r2SCAN+rVV10 predicts that AgInI2 (I4/mcm) has a calculated least direct gap of 0.85 eV.

r²SCAN predicts that the (1 0 0) Ba4WO7 surface (C2/c) has a surface energy of 0.60 J/m².

r2SCAN+rVV10 predicts that HgF2 (P42/mnm) has a net moment of 0.00 μB per atom.

PBEsol predicts that the (10-10) surface of LaCo2Al9 (P6/mmm) (no spin) has a surface energy of 1.38 J/m².